{"compound": "titanium-doped o-Hf0.5Zr0.5O2 (Pbcn), dopant content 6.25% of cation sites", "system": "coherent with the (001) plane of the polar phase at 0% biaxial strain, in its own most stable orientation, one SQS supercell (Hf15Zr15Ti2O64)", "method": "DFT (r2SCAN)", "remark": "not checked against measurements", "energy relative to the polar orthorhombic Pca2_1 film [meV per formula unit]": 46.8}
{"compound": "reaction Al(CH3CH(CH3)O)(CH3)* → Al(CH3CH(CH3)O)* + CH3* on Al-terminated γ-TiAl(110)", "method": "rev-vdW-DF2", "remark": "this method puts whole depositions too far uphill", "reaction energy with each species adsorbed separately [eV]": 0.91}
{"compound": "mono-H-terminated Si(100)-(2×1) (one H bonded to each dimer atom) following adsorption of 0.8 HCl per nm²", "system": "1.18 nm² surface cell", "method": "HSE06//r²SCAN+rVV10", "remark": "a rebuilt layer, which a real surface needn't reach; r2SCAN+rVV10 missed its lab check on level shifts", "shift of the vacuum level from the unmodified surface, relative to the potential deep in the slab [eV]": 0.22}
{"compound": "Ti2InC MAX phase", "method": "hybrid DFT (HSE06)", "remark": "not checked against measurements", "total Fermi surface area, summed over both spins [Å⁻²]": 15.3, "average Fermi velocity [×10⁵ m/s]": 6.64, "density of states at the Fermi level [states/(eV atom)]": 0.221}